DFT results

Compound  Symmetry  Case  Functional  Result
tetragonal Hf-Ag compound HfAg  P4/nmm  +2.25% shear deformation between [100] and [001]  DFT (PBEsol)  power reflection coefficient at 589 nm 56.49 %; 589 nm refractive index 3.822; optical constant k at λ = 589 nm 3.448; 193 nm refractive index 1.798; optical constant k at λ = 193 nm 1.945
orthorhombic beryllium silver tin telluride BeAg₂SnTe₄  Ama2  -  DFT (PBEsol)  volume per atom 29.6 A^3/atom
CaSc2Te4  I422  -  HSE06 hybrid DFT  volume per atom 34.4 A^3/atom
trigonal Ag-Au-Ni-Sn compound AgAuNiSn  P3m1  -  rev-vdW-DF2  enthalpy of formation 0.12 eV atom⁻¹
monoclinic MgIn₂Se₂Te₂  C2  -  HSE06 hybrid DFT  calculated electronic band gap 1.91 eV
tetragonal ordered Sc₀.₂₅In₀.₅Al₀.₂₅N  P4/mmm  -  SevenNet-l3i5 (machine-learned potential)  lowest optical phonon frequency at Γ (imaginary shown as negative) -272.2 cm-1
trigonal Co-Ru-Cu compound Co₃Ru₄Cu₅  P3m1  -  DFT (PBEsol)  bulk modulus B_0 223 GPa
hexagonal Fe-Pd-Ni compound FePdNi₆  P-6m2  -  PET-OMat-S (machine-learned potential)  enthalpy of formation 0.00 eV atom⁻¹